Simulation summary

metal-insulator-metal stack (amorphous HfO2, Ti3AlC(001) electrodes), Hf atom (bonded to 5 O at 2.04 to 2.14 Å and 1 F at 2.28 Å; bonded to the added F; 2.9 Å into the amorphous HfO2 from the electrode's outer plane) at F on O's site (1.8 Å into the amorphous HfO2 from the electrode's outer plane) in a stack / PBEsol ΔSCF on r2SCAN geometries (remark: atoms' shifts narrowly missed their lab check; one small model of the interface; the stack's own moments are left out; without the defect, a final state screened by an electron from the metal, up to 1 eV under the poorly screened one; a final state screened by an electron from the metal, up to 1 eV under the poorly screened one; the frozen core made Hf's shifts 21% too large in test molecules) / change in the same atom's Hf 4f binding energy on introducing the defect 0.12 eV / Hf 4f chemical shift due to initial-state effects, relative to the same atom in the defect-free system 0.34 eV / final-state relaxation contribution to the Hf 4f BE shift vs. the same atom with no defect -0.22 eV
m-HfO2, indium-sulfur pair (In_{Hf}–S_{O}), charge +3, on the O site with 4 Hf at 2.14 to 2.25 Å, atom: Hf with 6 O at 1.97 to 2.34 Å and 1 S at 2.67 Å, 2.4 Å from the defect / r2SCAN ΔSCF (remark: such values missed their lab check, which had only other elements; the frozen core may make Hf's shifts 10 to 20% too large) / change in hafnium 4f binding energy from its perfect-crystal value 0.39 eV / Hf 4f BE shift due to initial-state effects, relative to the perfect lattice 0.48 eV / final-state contribution to the Hf 4f core-level shift relative to the perfect crystal -0.09 eV
orthorhombic Hf0.5Zr0.5O2(100) film on an amorphous SiO2 substrate, Hf atom (bonded to 6 O at 1.92 to 2.71 Å and 1 Si at 2.60 Å; 2.2 Å from the defect's centre; 1.2 Å into the orthorhombic Hf0.5Zr0.5O2 from the interface) at an O vacancy (charge -2; 0.4 Å into the orthorhombic Hf0.5Zr0.5O2 from the interface) in a stack / r2SCAN ΔSCF on HSE06 geometries (remark: atoms' shifts narrowly missed their lab check; one small model of the interface; the alloy is an ordered stand-in; the frozen core made Hf's shifts 21% too large in test molecules) / Hf 4f core-level shift vs. the average line in pristine orthorhombic Hf0.5Zr0.5O2 -1.73 eV
amorphous HfO2 film on amorphous In3GaZn2O8, Hf atom (bonded to 5 O at 1.93 to 2.13 Å; 2.1 Å from the defect's centre; 1.5 Å into the amorphous HfO2 from the interface) at an O vacancy (charge 0; 0.5 Å into the amorphous In3GaZn2O8 from the interface) in a stack / HSE06 ΔSCF (remark: atoms' shifts narrowly missed their lab check; one small model of the interface; the frozen core made Hf's shifts 21% too large in test molecules) / change in the same atom's Hf 4f binding energy on introducing the defect 0.07 eV
Si(001)/SiO2/HfO2 stack, Hf atom (bonded to 4 O at 1.99 to 2.30 Å and 1 Hf at 3.37 Å; 1.8 Å from the defect's centre; 4.6 Å into the amorphous HfO2 from the SiO2/HfO2 interface nearest the channel's upper face) at an O vacancy (charge 0; 4.5 Å into the amorphous HfO2 from the SiO2/HfO2 interface nearest the channel's upper face) in a stack / HSE06 ΔSCF (remark: atoms' shifts narrowly missed their lab check; one small model of the interface; a final state kept from drawing electrons into an empty level; the frozen core made Hf's shifts 21% too large in test molecules) / ΔBE(Hf 4f) vs. the interior mean of defect-free amorphous HfO2 -0.85 eV
amorphous HfO2 film on amorphous InGa3Zn2O8, Hf atom (bonded to 8 O at 1.99 to 2.40 Å; 3.2 Å from the defect's centre; 2.9 Å into the amorphous HfO2 from the interface) at an O vacancy with added N (charge +4; spin moment 1 μB; 0.3 Å into the amorphous HfO2 from the interface) in a stack / r2SCAN ΔSCF on HSE06 geometries (remark: atoms' shifts narrowly missed their lab check; one small model of the interface; the mean of any spin-split line; includes a wider rearrangement of the stack; atoms move off their sites; the frozen core made Hf's shifts 21% too large in test molecules) / change in the same atom's Hf 4f binding energy on introducing the defect 0.33 eV
HfSiO4 [I41/amd, no. 141], titanium-vacancy pair (Ti_{Hf}–Vac_{Hf}), charge 0, atom: Hf with 7 O at 1.96 to 2.23 Å, 3.7 Å from the defect / HSE06 ΔSCF on r2SCAN geometries (remark: such values missed their lab check, which had only other elements; the frozen core may make Hf's shifts 10 to 20% too large) / change in hafnium 4f binding energy from its perfect-crystal value -0.29 eV
hexagonal La2O3, hafnium-nitrogen pair (Hf_{La}–N_{O}), charge 0, on the O site with 4 La at 2.37 to 2.45 Å, atom: Hf with 1 N at 1.96 Å and 3 O at 2.02 Å, part of the defect / PBEsol ΔSCF on r2SCAN geometries (remark: such values missed their lab check, which had only other elements; the frozen core may make Hf's shifts 10 to 20% too large) / Hf 4f core-level shift with respect to Hf_La in the +1 charge state -0.63 eV